r2SCAN run on CePt4In (F-43m), -2% biaxial strain in the (001) plane finished: theoretical density = 15.79 g/cm^3, average nearest-neighbor distance = 2.786 angstrom, shortest bond length from Ce to its first coordination sphere = 3.113 angstrom, maximum distance from Ce to its first-shell neighbors = 3.284 angstrom, out-of-plane strain ε⊥ for the (001) orientation = 2.422 %
PBEsol run on VMnCoCu (Pmmm) (remark: doubtful) finished: theoretical density = 8.457 g/cm^3, average nearest-neighbor distance = 2.467 angstrom, lattice constant a = 3.375 angstrom, unit-cell edge length b = 3.601 angstrom, unit-cell parameter c = 3.690 angstrom, Cu-site bond length averaged over the 12 nearest neighbours = 2.515 angstrom
r2SCAN run on Ta6InSn (Pm-3) finished: theoretical density = 14.69 g/cm^3, average nearest-neighbor distance = 2.726 angstrom, lattice constant a = 5.303 angstrom, Ta-site bond length averaged over the 14 nearest neighbours = 3.081 angstrom
r2SCAN run on Ca4Zn2N2BiSb (#123), ordered P4/mmm structure with 100% unlike-atom pairs finished: theoretical density = 5.275 g/cm^3, average nearest-neighbor distance = 2.458 angstrom
PBEsol run on Au3AsSSe3 (#8) finished: theoretical density = 8.020 g/cm^3, average nearest-neighbor distance = 2.435 angstrom, lattice constant a = 8.174 angstrom, unit-cell edge length b = 8.231 angstrom, unit-cell parameter c = 7.025 angstrom, ∠(a, c) of the conventional cell = 125.0 deg
r2SCAN run on LaNi4Si (#65) finished: theoretical density = 7.876 g/cm^3, average nearest-neighbor distance = 2.461 angstrom, lattice constant a = 5.213 angstrom, unit-cell edge length b = 8.206 angstrom, unit-cell parameter c = 3.960 angstrom, Si-site bond length averaged over the 8 nearest neighbours = 2.398 angstrom
r2SCAN run on Sr2LaMn2O7 (I4mm), spins alternating (110) planes finished: theoretical density = 5.974 g/cm^3, average nearest-neighbor distance = 2.090 angstrom
r2SCAN run on Mn7CuO8 (#123) (remark: not the ground state) finished: theoretical density = 5.569 g/cm^3, average nearest-neighbor distance = 2.156 angstrom, lattice constant a = 4.319 angstrom, unit-cell parameter c = 9.210 angstrom, Mn-site bond length averaged over the 6 nearest neighbours = 2.202 angstrom
r2SCAN run on TiNiAl6 (#5) finished: theoretical density = 3.777 g/cm^3, average nearest-neighbor distance = 2.676 angstrom, lattice constant a = 8.828 angstrom, unit-cell edge length b = 11.62 angstrom, unit-cell parameter c = 7.653 angstrom, ∠(a, c) of the conventional cell = 115.5 deg
r2SCAN run on HfZrCN (#99) finished: theoretical density = 9.993 g/cm^3, average nearest-neighbor distance = 2.264 angstrom, lattice constant a = 3.258 angstrom, unit-cell parameter c = 9.261 angstrom, Hf-site bond length averaged over the 6 nearest neighbours = 2.298 angstrom
r2SCAN+D3(BJ) run on Zr3Ti2S7Se3 (#156) finished: theoretical density = 4.167 g/cm^3, average nearest-neighbor distance = 2.542 angstrom, lattice constant a = 3.609 angstrom, unit-cell parameter c = 29.35 angstrom, Ti-site bond length averaged over the 6 nearest neighbours = 2.491 angstrom
HSE06+D3 run on Hf4Se5S3 (#6), ordered Pm structure with 33% unlike-atom pairs finished: theoretical density = 6.734 g/cm^3, average nearest-neighbor distance = 2.585 angstrom, lattice constant a = 6.393 angstrom, unit-cell edge length b = 3.691 angstrom, unit-cell parameter c = 12.77 angstrom, ∠(a, c) of the conventional cell = 99.56 deg